Crystal & Symmetry & System & Method & Remark & Result \\
\hline
TlLa7GaAl7O24 & R3 & - & r2SCANh & - & computed band-gap energy 2.8 eV \\
AcTaO4 & #36 & - & r2SCAN, of the electrons alone, at long wavelengths & - & optical birefringence 0.067; refractive index 2.128 \\
CsRhCuAs2 & #119 & - & r²SCAN & - & mass per unit volume 6.12 g/cc; energy relative to competing phases 102 meV/atom; cohesive energy 3.57 eV/atom; DOS at EF 0.55 per eV per atom \\
Mg10Mn3O16 & #12 & - & r2SCAN+U & - & maximum local magnetic moment 2.60 μB; saturation magnetization 0.00 T; lowest energy among non-FM spin configurations, referenced to FM -2 meV per magnetic atom \\
La7Ni8AuO16(O2)8 & #1 & - & r2SCAN+U & - & V/N 13 Å³/atom \\
NaY7Si8 & #59 & - & r²SCAN & - & formation energy -0.8 eV/atom \\
Li8Sr3Ca3CuP3N12 & #4 & - & an estimate of Ce³⁺'s light (r2SCAN+U ΔSCF and a learned potential's force constants, scaled to measurement) & - & estimated Eem (Ce³⁺, 5d→4f) 1.16 eV \\
Ba7Cu8PdSi16O48 & #1 & - & HSE06 & the magnetic order is undecided & magnetic moment per atom 0.0 μ_B/atom \\
La2GeS & #166 & - & r²SCAN & - & V/N 29 Å³/atom \\
Au2Ta21C7S28 & #146 & - & r²SCAN & - & formation energy -1.1 eV/atom \\
Cd2CoTeO6 & #14 & - & r2SCAN+U & - & bulk modulus B 161 GPa \\
CaPaSb2 & #123 & (110) facet & r²SCAN & - & γ_surf 0.6 J/m2 \\
Sr2PtGe & Amm2 & - & r2SCAN+rVV10 & - & magnetic moment per atom 0.0 μ_B/atom \\
HgOS & P1 & - & r2SCAN+rVV10 & - & magnetic moment per atom 0.0 μ_B/atom \\
SrCa2SnTe4 & #25 & - & r²SCAN & - & mass per unit volume 4.85 g/cc; energy relative to competing phases 25 meV/atom; cohesive energy 3.80 eV/atom \\
BaSrPt & #166 & - & vdW-DF-cx & - & formation energy -0.6 eV/atom \\
Ba2La8Al2O2N3 & #123 & - & r²SCAN & - & modulus of rigidity (G) 40 GPa; modulus of elasticity 102 GPa \\
KMo2(PO4)3 & #60 & - & r2SCAN+U & the magnetic order is undecided & magnetic moment per atom 0.0 μ_B/atom \\
ε-FeSi & #198 & (111) facet & r²SCAN & - & γ_surf 2.2 J/m2 \\
GdAg16Al7B8O32 & I-4 & - & r²SCAN & - & computed band-gap energy 0.7 eV \\
Rb3Hg2F7 & #63 & - & r2SCAN+rVV10 & - & V/N 19 Å³/atom \\
Mg3Ni2 & P21/m & - & r²SCAN & - & mass per unit volume 3.92 g/cc; energy relative to competing phases 97 meV/atom; cohesive energy 2.92 eV/atom; DOS at EF 0.49 per eV per atom \\
MgHfPd & #129 & - & PBEsol & - & bulk modulus B 91 GPa \\
Gd3Ga5O12 & Ia-3d & (110) surface & r²SCAN & - & γ_surf 1.9 J/m2 \\
La3GdO4Cl4 & #25 & - & r²SCAN & - & V/N 19 Å³/atom \\
Ti5NbC4 & #12 & - & r²SCAN & - & mass per unit volume 5.13 g/cc; energy relative to competing phases 75 meV/atom; cohesive energy 6.83 eV/atom; DOS at EF 0.58 per eV per atom \\
Be4Ga3Ge2As3Te4 & #17 & (110) facet & r2SCAN+rVV10 & - & γ_surf 0.7 J/m2 \\
Y2Mg3ONSe3Br & P21/m & (102) surface & r2SCAN+rVV10 & may be polar & γ_surf 0.8 J/m2 \\
NaMg3Pt2Ga2 & #156 & - & PBEsol & - & bulk modulus B 70 GPa \\
Ti2WNi & #225 & - & r²SCAN & - & mass per unit volume 9.68 g/cc; energy relative to competing phases 81 meV/atom; cohesive energy 5.65 eV/atom; DOS at EF 0.44 per eV per atom \\
ScAl2Si2 & #164 & - & r²SCAN & - & mass per unit volume 2.79 g/cc; cohesive energy 4.43 eV/atom; DOS at EF 0.339 per eV per atom \\
SrMg2Ga2N4 & #83 & - & a fit to the RPA's screening (on r2SCAN's bands) & - & inverse range of the dielectric screening 1.34 Å⁻¹ \\